First-principles data

## monoclinic WO$_{3}$ (tungsten trioxide) (Cc, No. 9), (0 1 0) slab
r2SCAN+U results
surface energy: 0.92 J/m2

## triclinic Fe$_{3}$Al$_{2}$Si$_{3}$ (0 1 0) surface (P$\bar{1}$, No. 2), spin-unpolarized
r²SCAN results
surface energy: 2.00 J/m2

## orthorhombic TlCo$_{2}$Te$_{2}$ (1 3 1) surface (Cmmm, No. 65)
r²SCAN results
surface energy: 0.23 J/m2

## trigonal ordered CuMg$_{2.5}$Cd$_{1.5}$I$_{9}$ (10$\bar{1}$2) surface (P321, No. 150)
r2SCAN+rVV10 results
surface energy: 0.17 J/m2

## hexagonal LiGaGe$_{6}$ (12$\bar{3}$1) surface (P6$_{1}$, No. 169)
r2SCAN+rVV10 results
remark: may be polar
surface energy: 0.96 J/m2

## ScTi2Ru3 (P4/mmm), (001) surface
GGA-PBEsol results
surface energy: 2.51 J/m2

## Hf5Ge3N (P63/mcm), (11-22) surface
r²SCAN results
surface energy: 1.83 J/m2

## trigonal In$_{2}$AlF$_{9}$ (0001) surface (P321, No. 150)
r²SCAN results
surface energy: 0.88 J/m2

## CoRu2B (Pnma), (001) surface
r²SCAN results
surface energy: 2.70 J/m2

## tetragonal ordered Ga$_{0.75}$Al$_{0.25}$Sb$_{0.5}$As$_{0.5}$ (2 1 2) surface (P$\bar{4}$m2, No. 115)
r2SCAN+rVV10 results
surface energy: 0.87 J/m2

## orthorhombic AuZn$_{2}$ (2 0 1) surface (Pnma, No. 62)
r²SCAN results
surface energy: 0.79 J/m2

## TaZn2 (Fd-3m), (111) surface
r2SCAN+rVV10 results
surface energy: 2.43 J/m2

## hexagonal ordered HfSe$_{0.25}$S$_{0.75}$ (20$\bar{2}$1) surface (P$\bar{6}$m2, No. 187)
r²SCAN results
surface energy: 1.65 J/m2

## triclinic Al$_{4}$GeSe$_{3}$S (1 1 1) surface (P1, No. 1)
r2SCAN+rVV10 results
remark: perhaps lowered by a distortion
surface energy: 0.81 J/m2

## RbAg3Au2 (P6/mmm), (20-21) surface
r²SCAN results
surface energy: 0.64 J/m2

## HgCl2 (Pnnm), (011) surface
r²SCAN results
surface energy: 0.06 J/m2